Calculated properties

We ran DFT-LDA on orthorhombic ordered Mg0.5Cd0.5ZrNi2In [#38] (remark: doubtful: it includes the strain energy of another functional's geometry) and found that its formation energy referenced to the Cmmm phases of MgZrNi2In and CdZrNi2In is -3.535 meV/atom.